Computed values

Na2BrCl5 (C2/m, #12); r²SCAN; electronic permittivity by r2SCAN 3.31
Zr2HfN4 (R-3m, #166); r²SCAN+rVV10; magnetic moment 0.00 μB/atom
GaPd3 (Pm-3m, #221), wavelength: 633, thickness: 10; r²SCAN; least plasma energy over polarisations 5.35 eV; reflectance at 633 nm 62 %; plasmonic quality −ε1/ε2 at 633 nm 0.00; lightness L* 84; redness a* -3; yellowness b* 1
Sn3Li7 (P21/m, #11); r²SCAN, for the best-conducting or the mean polarisation (remark: above a zero of ε1 at 0.84 eV that is too damped to count); energy of the lowest plasmon for the best-conducting or the mean polarisation 12.69 eV
SrSbSeF (P4/nmm, #129); r²SCAN, from the optical spectrum; plasma energy of the free electrons 4.58 eV
NaK (P63/mmc, #194); r²SCAN; formation energy 0.01 eV/atom
KRbBr2 (Fm-3m, #225), temperature: 300; r²SCAN+rVV10; lattice thermal conductivity in its best direction at 300 K by the Boltzmann equation in r2SCAN 1.02 W/(m K); lattice thermal conductivity in its worst direction at 300 K by the Boltzmann equation in r2SCAN 1.02 W/(m K); ratio of the best direction's lattice thermal conductivity to the worst's at 300 K by the Boltzmann equation in r2SCAN 1.00; mean lattice thermal conductivity with one isotope of each element at 300 K by the Boltzmann equation in r2SCAN 1.03 W/(m K); mean width of the phonons, as a share of their frequency, at 300 K by the Boltzmann equation in r2SCAN 6.1 %; free path beyond which half of the heat is carried at 300 K by the Boltzmann equation in r2SCAN 4.9 nm
Ba5Cu42P10 (P4/mmm); r²SCAN; volume 15.1 Å³/atom
ZnCsPSe4 (I222, #23); r²SCAN+rVV10 with independent particles and HSE06's gap, where absorption reaches 1 per μm (remark: by direct transitions alone, 0.34 eV above the indirect gap); photon energy at which absorption reaches 1 per μm 3.11 eV
SnPtLi2 (F-43m, #216); phonons alone in r²SCAN, at 300 K; mean free path of electrons at 300 K in r2SCAN 10.8 nm
GaCaSi (P-6m2, #187); r²SCAN+rVV10; density 3.61 g/cm³; energy above competing phases 0 meV/atom; cohesive energy 3.90 eV/atom; states at Fermi level 0.28 per eV per atom
CaBeB2O5 (I-4); HSE; computed band gap 5.86 eV
SnAu2MgSe4 (I-4, #82); r²SCAN+rVV10; magnetic moment 0.00 μB/atom
InNaSe2 (R-3m, #166); r²SCAN; formation energy -1.01 eV/atom
Ir2LaGe2 (P4/nmm, #129), element: Ge; r²SCAN, harmonic; root-mean-square displacement of Ge along one axis at 298 K by r2SCAN 0.075 Å
ThZrBr8 (C2); r²SCAN+rVV10; magnetic moment 0.00 μB/atom